First-principles data

trigonal Li2Ti7Nb6O30 in No. 143; r2SCAN with the gap of HSE06, with independent particles; film's extinction coefficient k at 532 nm: 0.00; film's refractive index n at 532 nm: 2.37
hexagonal strontium zinc oxysulfide in No. 186; evGW0 from r2SCAN; least direct gap by evGW0: 4.60 eV